DFT results

Mg-doped monoclinic HfO2 (P21/c) with Mg on 3.12% of cation sites and charge-compensating vacancies on 1.56% of O sites, on a (111) polar-phase template at +3% epitaxial strain, in its own energetically favored orientation, one Hf31MgO63 quasirandom configuration
functional: HSE06 on r²SCAN+rVV10 geometries
remark: not checked against measurements
film energy relative to the polar orthorhombic phase (Pca2_1) film: -42.7 meV per formula unit

polar orthorhombic (Pca21) HfO2, clamped to the polar phase's (011) plane at +2% biaxial strain, in its own lowest orientation
functional: r²SCAN+rVV10
remark: not checked against measurements
film energy relative to the polar orthorhombic phase (Pca2_1) film: 0.0 meV per formula unit